Computed values

Within WC, Zr2TiNi (P4mm) (remark: doubtful: it includes the strain energy of another functional's geometry) is found to have a formation energy per atom of -0.20 eV per atom.
HfSi2C3 (Imm2) was studied in SevenNet-0 (machine-learned potential), where its formation energy per atom equals -0.24 eV per atom.
Ca2AuAs (Fm-3m) was studied in vdW-DF3-opt2, where its formation energy per atom equals -1.04 eV per atom.
Within r2SCAN+rVV10, Ti2GeO (R3m) is found to have a formation energy per atom of -1.50 eV per atom.
Within HSE06, Y2ScAlN4 (Pmmm) is found to have a formation energy per atom of -1.53 eV per atom.
Within optB88-vdW, CdIn2SiP4 (I-42m) (remark: doubtful: it includes the strain energy of another functional's geometry) is found to have a formation energy per atom of -0.21 eV per atom.
Within MACE-MPA-0 (machine-learned potential), Ba3Ti2O7 (I4/mmm) is found to have a formation energy per atom of -3.15 eV per atom.
BaSrBi2O2Te3 (Cm) was studied in HSE06, where its formation energy per atom equals -1.44 eV per atom.
Within rev-vdW-DF2, AuCaBi (F-43m) is found to have a formation energy per atom of -0.73 eV per atom.
Within r2SCAN+rVV10, Co6In2CN (Fm-3m) is found to have a formation energy per atom of -0.01 eV per atom.
ordered PtSi0.25Ge0.75 (Pm) was studied in AM05 (remark: doubtful: it includes the strain energy of another functional's geometry), where its formation energy per atom equals -0.57 eV per atom.
HfCu6Ga (P4/mmm) was studied in LDA (remark: doubtful: it includes the strain energy of another functional's geometry), where its formation energy per atom equals -0.01 eV per atom.
Within PBEsol, Pb4SSe2Te (P4/mmm) is found to have a formation energy per atom of -0.47 eV per atom.
Within r2SCAN+rVV10, LaIr3Ge2 (P6/mmm) is found to have a formation energy per atom of -0.75 eV per atom.
Within AM05, Ta2WCo (Fm-3m) is found to have a formation energy per atom of -0.06 eV per atom.
Ca2Zn2Al (Immm) was studied in PET-MAD-S 1.6 (machine-learned potential), where its formation energy per atom equals -0.34 eV per atom.
Within RPA@r2SCAN, CdIn2SiO6 (R3) is found to have a formation energy per atom of -2.00 eV per atom.
Ti2MoGeSi5 (C2) was studied in LDA, where its formation energy per atom equals -0.60 eV per atom.
K3Au3P2 (R-3m) was studied in MACE-MPA-0 (machine-learned potential) (remark: doubtful: it relaxed to a cell whose proportions differ from the given one's by over 8%), where its formation energy per atom equals -0.49 eV per atom.
Within BEEF-vdW, TlO (I4/mmm) is found to have a formation energy per atom of -0.63 eV per atom.
Within LDA, In5N4 (R-3m) (remark: doubtful: it includes the strain energy of another functional's geometry) is found to have a formation energy per atom of 0.02 eV per atom.
Hf2ZrPtS8 (C2/m) was studied in MACE-MPA-0 (machine-learned potential), where its formation energy per atom equals -1.16 eV per atom.
Within PBEsol, Rb2CsTcO4 (I-4) is found to have a formation energy per atom of -1.56 eV per atom.
Al4GaN5 (Immm) was studied in HSE06, where its formation energy per atom equals -1.09 eV per atom.